## K₂NaInBr₄ (P2/m)
TPSSh results
computed band-gap energy: 3.7 eV

## Pt5InP (P4/mmm)
GGA-PBEsol results
computed band-gap energy: 0.0 eV

## NaYO₂ (P6₃/mmc), +2% uniaxial strain along [11-20], other dimensions held
DSH results
computed band-gap energy: 6.9 eV

## AlSiCN (P3m1), +2.4% biaxial strain in the (0001) plane, other dimensions held
GLLB-SC results
computed band-gap energy: 5.5 eV

## CuGaI₄ (I-4), at 1.5 GPa
r2SCAN+SOC results
computed band-gap energy: 1.6 eV

## InAl₂P₂As (P3m1), +1.5% biaxial strain in the (10-10) plane
r²SCAN results
computed band-gap energy: 0.9 eV

## YGaO2Se (P4mm)
HISS results
computed band-gap energy: 2.7 eV

## ScPSe3 (P21/m)
GGA-PBEsol results
computed band-gap energy: 0.3 eV

## B2 MnZn (Pm-3m), on the lattice of MnAl
LDA results
computed band-gap energy: 0.0 eV

## NaIF₆ (R-3)
HSE06 results
computed band-gap energy: 4.7 eV

## TiWInC (P6₃mc)
HSE06 results
computed band-gap energy: 0.0 eV

## ZrO₂ (P4₂/nmc), +4.5% shear strain between [100] and [001]
HSE06 results
computed band-gap energy: 5.7 eV
experiment: unstrained ZrO2 (tetragonal, P42/nmc): band gap = 5.8 eV

## AgTaNb2W4 (C2/m)
BEEF-vdW results
computed band-gap energy: 0.0 eV

## CdZn₂SeTe₂ (Imm2)
PBEsol+D3(BJ) results
computed band-gap energy: 0.8 eV

## Be₄SO₃ (Amm2), +2% biaxial strain in the (001) plane, other dimensions held
HSE06 results
computed band-gap energy: 4.2 eV

## Au₂AgSn₃In₂ (C222), on the lattice of Au2Ni3AgIn2
HSE06 results
computed band-gap energy: 0.0 eV

## Pb₂SnS₃ (Immm), +0.5% biaxial strain in the (010) plane
HSE12s results
computed band-gap energy: 0.3 eV

## Ga₃AlAsN₃ (Pm)
rVV10 results
computed band-gap energy: 0.0 eV

## ordered Si₀.₅Ge₀.₅ (Imm2), at 1.5 GPa
HSE06 results
computed band-gap energy: 0.6 eV
experiment: Si0.5Ge0.5 (alloy, amorphous): optical gap = 1.43 eV (film, hydrogenated a-Si,Ge:H, about 50 at.% Ge, magnetron sputtered, Tauc plot)

## MgY₂ScN (P4/mmm)
HSE06 results
computed band-gap energy: 0.0 eV

## ZrCuAg (P4/nmm)
HSE06 results
computed band-gap energy: 0.0 eV

## CsRb₂RhF₆ (R-3)
HSE12 results
computed band-gap energy: 5.5 eV

## Au₂AgZn (P4/mmm), at 6 GPa
r2SCAN+SOC results
computed band-gap energy: 0.0 eV

## ordered Mg₀.₄Cd₀.₆S (I-4m2), on the lattice of Mg2Cd3Se5
HSE06 results
computed band-gap energy: 2.5 eV